Computed values

When SnGe₂Si₄C₃ [#8] is calculated with HSE (remark: doubtful: it includes the strain energy of another functional's geometry), the energy of mixing from Sn3Si4C3 and Ge3Si4C3 in the Cm structure is 4.230 meV/atom.